compound, symmetry, case, theory, remark, result
Ta3Ni3Ge2Si, P-6, -, DFT (PBEsol), -, density of states at the Fermi energy 0.853 states/eV per atom
SrHfBi2Sb4, P4/mmm, "+3% biaxial strain in the (001) plane, other dimensions held", DFT (PBE), doubtful, density of states at the Fermi energy 0.554 states/eV per atom
Zn₂SbI, P6̄m2, at 0.5 gigapascals, r2SCAN meta-GGA, -, density of states at the Fermi energy 0.240 states/eV per atom; mean magnitude of the group velocity on the Fermi surface 6.414 10⁵ m/s
NaCl-type vanadium(II) oxide, -, -, r2SCAN meta-GGA, -, density of states at the Fermi energy 1.158 states/eV per atom; mean magnitude of the group velocity on the Fermi surface 4.271 10⁵ m/s